Q: What does PET-MAD-S 1.6 (machine-learned potential) give for the (112̄0) surface of ordered Cd₀.₅Hg₀.₅S₀.₂₅Te₀.₇₅ (R3m) (thickness t = 11.2 Å)?
A: The surface energy per unit area is 0.19 J/m^2.

Q: What does r2SCAN give for a Hg atom occupying a Ga lattice site (Hg_Ga) in CuGaO₆Sn₂ (R3) (1 out of 4)?
A: The density of states within about 0.4 eV of the Fermi energy is 0.553 states/eV per atom.

Task: estimate the HSE06 result for the (112̄0) surface of C₂InZnZr₄ (P6̄m2) (thickness t = 8.3 Å).
Answer: electron work function 3.02 eV

Q: What does HSE06 give for the (100) surface of Cd₃Se₄Sn (I4̄2m) (thickness t = 12.5 Å)?
A: The theoretical direct band gap is 1.165 eV.

Q: What does HISS give for ordered Mg₀.₅Cd₀.₅S₀.₂₅Te₀.₇₅ (Cm)?
A: The theoretical energy gap is 2.40 eV.

Q: What does r2SCAN+D3(BJ) give for the (001) surface of Al₂Mo (Cmcm) (thickness t = 11.0 Å)?
A: The electron work function is 4.30 eV.

Task: estimate the PBEsol result for a neutral Mg vacancy (V_Mg) (site 2 of 2) in Cd₂MgS₃ (Cm) (36-atom cell, μi = μi(pure element)) (remark: doubtful).
Answer: formation enthalpy 5.85 eV

Q: What does rev-vdW-DF2 give for the (010) surface of BaCu₂Si (Pmmn) (thickness t = 13.1 Å)?
A: The surface energy per unit area is 0.97 J/m^2.

Q: What does r2SCAN+SOC give for AgAl₃Ta₂ (P6₃/mmc)?
A: The density of states within about 0.4 eV of the Fermi energy is 0.250 states/eV per atom.

Q: What does SevenNet-l3i5 (machine-learned potential) give for the (101) surface of Hf₅Sb₂Sn (I4/mcm) (thickness t = 5.0 Å)?
A: The surface energy per unit area is 0.85 J/m^2.

Task: estimate the r2SCAN+SOC result for the (001) surface of Ag₃Au₂ (C2/m) (thickness t = 9.1 Å).
Answer: electron work function 4.29 eV

Task: estimate the r2SCAN+rVV10 result for the (100) surface of Ag₂CaGe₂ (I4/mmm) (thickness t = 8.6 Å) (remark: doubtful).
Answer: density of states within about 0.2 eV of the Fermi energy 0.412 states/eV per atom

Task: estimate the PBEsol+DMFT result for the (001) surface of Ge₄Ir₂Ni (C2/m) (thickness t = 11.1 Å).
Answer: long-time d-shell moment in the paramagnet (maximum over sites) 0.047 μ_B, maximum equal-time d-shell moment 0.992 μ_B and quasiparticle mass enhancement 1/Z 1.037

Q: What does r2SCAN+rVV10 give for half-Heusler MnPtSn (F-43m)?
A: The theoretical energy gap is 0.00 eV.

Q: What does PET-MAD-S 1.6 (machine-learned potential) give for TiVMoPt (F-43m)?
A: The bulk modulus B0 is 202 GPa.

Q: What does PET-OMAD-S (machine-learned potential) give for the (101̄0) surface of Ca₂Ga₃Ru (P6₃/mmc) (thickness t = 9.5 Å)?
A: The surface energy per unit area is 0.75 J/m^2.

Q: What does r2SCAN give for Sn substituting for Sb (site 3 of 4) in In3AlAs2Sb2 (Cm) (1 in 8)?
A: The substitution energy is 1.01 eV.

Task: estimate the HSE06 result for the (112̄0) surface of ordered LiBa₀.₅Ca₀.₅P (P3̄m1) (thickness t = 4.4 Å).
Answer: surface energy per unit area 0.69 J/m^2

Q: What does PBEsol give for the (110) surface of Pt₂RhZn₃ (P4/mmm) (thickness t = 10.7 Å)?
A: The surface energy per unit area is 1.72 J/m^2.

Task: estimate the MS1 result for Ir₅Nb₃ (Amm2).
Answer: formation energy per atom -0.56 eV/atom

Task: estimate the DD-RSH-CAM result for a Ce atom occupying a Ti lattice site (Ce_Ti) in tetragonal PTO (P4mm) (1 out of 8).
Answer: theoretical widest gap in the density of states around EF 3.866 eV and theoretical electronic gap between occupied and empty levels 3.866 eV

Task: estimate the PET-OMAD-S (machine-learned potential) result for AlS₂Sc₄Se (P2/m).
Answer: volume per atom 18.7 Å^3/atom

Q: What does r2SCAN+SOC give for an Al atom occupying an In lattice site (Al_In) (site 2 of 2) in AuIn₃Ti₄ (P4/mmm) (1 out of 12) (remark: doubtful: it includes the strain energy of another functional's geometry)?
A: The substitution energy is -0.24 eV.

Q: What does r2SCAN+rVV10 give for Mg substituting for Mn in MnSnF6 (P-1) (1 in 4)?
A: The total spin magnetic moment of the cell is 5 μ_B and the max. atomic spin moment ms is 4.413 μ_B.

Task: estimate the r2SCAN+SOC result for the (110) surface of BaN₄WZr (P2₁/m) (thickness t = 8.0 Å) (remark: doubtful: the cells may differ in a second way, such as a distortion that only some of them made, so their differences needn't come from the stated change).
Answer: surface energy per unit area 0.92 J/m^2

Q: What does r2SCAN+D3(BJ) give for the (100) surface of AlAs₃BGa (Imm2) (thickness t = 9.4 Å)?
A: The electron affinity χ is 4.79 eV.

Task: estimate the HSE06 result for a neutral Zr vacancy (V_Zr) (site 2 of 4) in CaO₁₂Pb₃Zr₄ (P1) (periodic cell with 40 atoms).
Answer: theoretical widest gap in the density of states around EF 2.326 eV and theoretical electronic gap between occupied and empty levels 2.326 eV

Task: estimate the r2SCAN+rVV10 result for neutral Ta on the Co site (Ta_Co) in CoTa (P6₃/mmc) (periodic cell with 36 atoms).
Answer: density of states within about 0.4 eV of the Fermi energy 1.019 states/eV per atom

Q: What does PBEsol give for a neutral O vacancy (5-fold site) in SrTcO3 (Imma) (30-atom cell, from the pure elements)?
A: The formation enthalpy is 3.87 eV.

Task: estimate the r2SCAN result for the (110) surface of Ag₂Ta₃ (I4/mmm) (thickness t = 7.1 Å).
Answer: density of states within about 0.2 eV of the Fermi energy 0.642 states/eV per atom

Task: estimate the r2SCAN+rVV10 result for ordered NbSe₀.₇₅S₁.₂₅ (Cm).
Answer: formation energy per atom -1.15 eV/atom

Q: What does HSE06 give for a neutral Bi vacancy in Sr2ZnAsBi (Cmc21) (30-atom cell, from the pure elements) (remark: doubtful: it includes the strain energy of another functional's geometry)?
A: The formation enthalpy is 2.78 eV.